1. monoclinic GaInAlBAs4 [Pm]: DFT (PBEsol) volume 21.5 Å³/atom
2. orthorhombic Ga2Fe [Pmmm]: BLYP electronic density of states near the Fermi level (within about 0.4 eV) 0.655 states/eV per atom, largest single-site spin moment (m_max) 1.374 μ_B
3. tetragonal Hg2CdMgS4 [I-42m]: HSE06 hybrid DFT theoretical minimum direct energy gap 1.694 eV
4. CoAl2 [Fm-3m]: DFT (PBEsol) C44 48.75 GPa, Poisson's ratio (Voigt–Reuss–Hill average) 0.316, longitudinal wave velocity of the polycrystalline aggregate 6.770 km/s, vt (polycrystal) 3.514 km/s, elastic-constant Debye temperature TD 478.3 K